Relaxed structures from a DFT study of atomic O adsorbed on Rh(111) precovered with 3.0 CHC per nm²

They can include metastable forms and reference structures, such as a clean host or a free molecule. Learned potentials proposed many of the starting structures, and made any amorphous part.

A slab (C6H3ORh64), relaxed in rev-vdW-DF2 with the first 32 atoms held:
74
Lattice="10.7803 0 0 -5.3901 9.336 0 0 0 22.5" pbc="T T F"
Rh 0 1.556 6
Rh 2.695 1.556 6
Rh 5.39 1.556 6
Rh 8.085 1.556 6
Rh -1.347 3.89 6
Rh 1.347 3.89 6
Rh 4.043 3.89 6
Rh 6.738 3.89 6
Rh -2.695 6.224 6
Rh 0 6.224 6
Rh 2.695 6.224 6
Rh 5.39 6.224 6
Rh -4.043 8.558 6
Rh -1.348 8.558 6
Rh 1.348 8.558 6
Rh 4.043 8.558 6
Rh 1.347 0.778 8.2
Rh 4.043 0.778 8.2
Rh 6.738 0.778 8.2
Rh 9.433 0.778 8.2
Rh 0 3.112 8.2
Rh 2.695 3.112 8.2
Rh 5.39 3.112 8.2
Rh 8.085 3.112 8.2
Rh -1.347 5.446 8.2
Rh 1.347 5.446 8.2
Rh 4.043 5.446 8.2
Rh 6.738 5.446 8.2
Rh -2.695 7.78 8.2
Rh 0 7.78 8.2
Rh 2.695 7.78 8.2
Rh 5.39 7.78 8.2
Rh 10.777 0 10.332
Rh 4.039 2.337 10.338
Rh 8.087 4.661 10.34
Rh 1.34 7.01 10.325
Rh 5.386 0.005 10.389
Rh 8.076 0.004 10.395
Rh 1.333 2.335 10.375
Rh 6.736 2.328 10.377
Rh 9.425 2.322 10.384
Rh 0.013 4.667 10.396
Rh 2.684 4.676 10.373
Rh 5.393 4.669 10.384
Rh -1.344 6.986 10.387
Rh 4.047 6.999 10.371
Rh 6.739 6.984 10.377
Rh -2.689 9.33 10.37
Rh -1.37 8.527 12.519
Rh 2.638 1.49 12.554
Rh 8.024 1.599 12.628
Rh -1.236 3.837 12.582
Rh 1.373 3.83 12.623
Rh 6.655 3.89 12.566
Rh 4.03 4.029 12.572
Rh -2.649 6.204 12.649
Rh 0.016 6.219 12.601
Rh 2.656 6.261 12.598
Rh 5.348 6.279 12.627
Rh -3.955 8.485 12.574
Rh 1.317 8.611 12.626
Rh 3.953 8.563 12.557
Rh -0.004 1.526 12.653
Rh 5.371 1.542 12.669
C 4.002 2.365 13.76
C 8.086 4.633 13.785
C 5.37 9.286 13.783
O 1.318 7.04 13.86
C 2.84 3.054 14.097
C 8.107 3.284 14.111
C 5.422 7.934 14.109
H 8.111 2.811 15.098
H 2.443 3.277 15.093
H 5.449 7.469 15.1

A slab (C6H3ORh64), relaxed in rev-vdW-DF2 with the first 32 atoms held:
74
Lattice="10.7803 0 0 -5.3901 9.336 0 0 0 22.5" pbc="T T F"
Rh 0 1.556 6
Rh 2.695 1.556 6
Rh 5.39 1.556 6
Rh 8.085 1.556 6
Rh -1.347 3.89 6
Rh 1.347 3.89 6
Rh 4.043 3.89 6
Rh 6.738 3.89 6
Rh -2.695 6.224 6
Rh 0 6.224 6
Rh 2.695 6.224 6
Rh 5.39 6.224 6
Rh -4.043 8.558 6
Rh -1.348 8.558 6
Rh 1.348 8.558 6
Rh 4.043 8.558 6
Rh 1.347 0.778 8.2
Rh 4.043 0.778 8.2
Rh 6.738 0.778 8.2
Rh 9.433 0.778 8.2
Rh 0 3.112 8.2
Rh 2.695 3.112 8.2
Rh 5.39 3.112 8.2
Rh 8.085 3.112 8.2
Rh -1.347 5.446 8.2
Rh 1.347 5.446 8.2
Rh 4.043 5.446 8.2
Rh 6.738 5.446 8.2
Rh -2.695 7.78 8.2
Rh 0 7.78 8.2
Rh 2.695 7.78 8.2
Rh 5.39 7.78 8.2
Rh -0.004 4.671 10.342
Rh 5.386 4.671 10.342
Rh -2.7 9.332 10.345
Rh 2.691 9.333 10.329
Rh 1.345 2.321 10.371
Rh 4.043 2.316 10.375
Rh 6.732 2.327 10.371
Rh 9.437 2.325 10.375
Rh -2.695 4.667 10.39
Rh 2.693 4.657 10.37
Rh -1.355 6.993 10.376
Rh 1.351 6.994 10.387
Rh 4.04 6.999 10.383
Rh 6.741 6.989 10.381
Rh 0.006 9.333 10.393
Rh 5.383 9.332 10.39
Rh 2.688 6.196 12.503
Rh 2.69 1.52 12.638
Rh 8.083 1.524 12.61
Rh -0.009 1.575 12.559
Rh 5.386 1.578 12.566
Rh 1.398 3.835 12.598
Rh 3.978 3.834 12.589
Rh -1.411 3.854 12.591
Rh 6.794 3.853 12.589
Rh 0.03 6.236 12.645
Rh -2.702 6.266 12.601
Rh -4.15 8.515 12.589
Rh -1.255 8.516 12.591
Rh 1.346 8.541 12.612
Rh 4.03 8.545 12.616
Rh 5.349 6.234 12.651
C -0.012 4.734 13.84
C 5.392 4.719 13.831
C -2.703 9.319 13.803
O 2.685 9.317 13.872
C 5.379 3.378 14.144
C -2.704 7.97 14.114
C -0.004 3.397 14.156
H 5.368 2.847 15.098
H 0.003 2.859 15.105
H -2.706 7.476 15.091

A slab (C6H3ORh64), relaxed in rev-vdW-DF2 with the first 32 atoms held:
74
Lattice="10.7803 0 0 -5.3901 9.336 0 0 0 22.5" pbc="T T F"
Rh 0 1.556 6
Rh 2.695 1.556 6
Rh 5.39 1.556 6
Rh 8.085 1.556 6
Rh -1.347 3.89 6
Rh 1.347 3.89 6
Rh 4.043 3.89 6
Rh 6.738 3.89 6
Rh -2.695 6.224 6
Rh 0 6.224 6
Rh 2.695 6.224 6
Rh 5.39 6.224 6
Rh -4.043 8.558 6
Rh -1.348 8.558 6
Rh 1.348 8.558 6
Rh 4.043 8.558 6
Rh 1.347 0.778 8.2
Rh 4.043 0.778 8.2
Rh 6.738 0.778 8.2
Rh 9.433 0.778 8.2
Rh 0 3.112 8.2
Rh 2.695 3.112 8.2
Rh 5.39 3.112 8.2
Rh 8.085 3.112 8.2
Rh -1.347 5.446 8.2
Rh 1.347 5.446 8.2
Rh 4.043 5.446 8.2
Rh 6.738 5.446 8.2
Rh -2.695 7.78 8.2
Rh 0 7.78 8.2
Rh 2.695 7.78 8.2
Rh 5.39 7.78 8.2
Rh 1.339 2.332 10.338
Rh 6.729 2.339 10.348
Rh 4.04 7.011 10.338
Rh -0.001 0.001 10.397
Rh 2.685 0.01 10.366
Rh 8.074 0.015 10.379
Rh 4.032 2.341 10.38
Rh 9.415 2.337 10.379
Rh -2.696 4.675 10.392
Rh -0.012 4.664 10.355
Rh 2.7 4.665 10.39
Rh 5.379 4.674 10.38
Rh -1.357 7.008 10.352
Rh 1.345 7.015 10.355
Rh 6.724 7.006 10.366
Rh -0.007 9.334 10.392
Rh -0.009 6.229 12.524
Rh -0.092 1.532 12.588
Rh 5.281 1.468 12.582
Rh 2.653 1.575 12.639
Rh 8.029 1.588 12.638
Rh -1.332 3.933 12.6
Rh 4.09 3.863 12.601
Rh 1.341 3.973 12.573
Rh 6.758 4.029 12.582
Rh -2.696 6.237 12.615
Rh 2.62 6.188 12.573
Rh 5.353 6.251 12.639
Rh 1.318 8.522 12.6
Rh -4.036 8.554 12.584
Rh -1.359 8.552 12.615
Rh 4.018 8.65 12.587
C 1.343 2.354 13.819
C 6.671 2.373 13.768
C 4.022 6.997 13.819
O -2.689 7.776 13.874
C 0.166 3.009 14.129
C 5.501 3.048 14.092
C 2.866 7.688 14.129
H -0.286 3.247 15.096
H 5.099 3.28 15.084
H 2.435 7.961 15.096

A slab (C6H3ORh64), relaxed in rev-vdW-DF2 with the first 32 atoms held:
74
Lattice="10.7803 0 0 -5.3901 9.336 0 0 0 22.5" pbc="T T F"
Rh 0 1.556 6
Rh 2.695 1.556 6
Rh 5.39 1.556 6
Rh 8.085 1.556 6
Rh -1.347 3.89 6
Rh 1.347 3.89 6
Rh 4.043 3.89 6
Rh 6.738 3.89 6
Rh -2.695 6.224 6
Rh 0 6.224 6
Rh 2.695 6.224 6
Rh 5.39 6.224 6
Rh -4.043 8.558 6
Rh -1.348 8.558 6
Rh 1.348 8.558 6
Rh 4.043 8.558 6
Rh 1.347 0.778 8.2
Rh 4.043 0.778 8.2
Rh 6.738 0.778 8.2
Rh 9.433 0.778 8.2
Rh 0 3.112 8.2
Rh 2.695 3.112 8.2
Rh 5.39 3.112 8.2
Rh 8.085 3.112 8.2
Rh -1.347 5.446 8.2
Rh 1.347 5.446 8.2
Rh 4.043 5.446 8.2
Rh 6.738 5.446 8.2
Rh -2.695 7.78 8.2
Rh 0 7.78 8.2
Rh 2.695 7.78 8.2
Rh 5.39 7.78 8.2
Rh 2.692 0.005 10.334
Rh 6.74 2.322 10.343
Rh 4.043 7.006 10.339
Rh 5.386 0.009 10.384
Rh -1.345 2.343 10.396
Rh 1.335 2.33 10.365
Rh 4.052 2.338 10.395
Rh -2.69 4.668 10.356
Rh -0.007 4.67 10.359
Rh 2.706 4.662 10.358
Rh 5.399 4.66 10.372
Rh -4.029 6.999 10.392
Rh -1.355 7.021 10.361
Rh 1.332 7.009 10.383
Rh 2.698 9.331 10.393
Rh 5.377 9.334 10.388
Rh 1.335 3.887 12.533
Rh 1.29 8.536 12.527
Rh 0.036 1.532 12.643
Rh 8.171 1.507 12.604
Rh 5.372 1.551 12.616
Rh 2.706 1.694 12.565
Rh 4.022 3.95 12.623
Rh 6.759 3.892 12.579
Rh -2.679 6.207 12.604
Rh 2.559 6.185 12.566
Rh 5.487 6.167 12.567
Rh -0.034 6.252 12.605
Rh -4.092 8.501 12.562
Rh -1.349 8.601 12.647
Rh -1.307 3.86 12.669
Rh 4.012 8.534 12.658
C 2.667 0.054 13.762
C 6.668 2.236 13.843
C 4.001 6.937 13.756
O -1.329 5.487 13.884
C 1.493 0.719 14.104
C 4.053 5.587 14.094
C 7.787 2.929 14.198
H 1.099 0.921 15.106
H 8.23 3.242 15.144
H 4.082 5.142 15.094
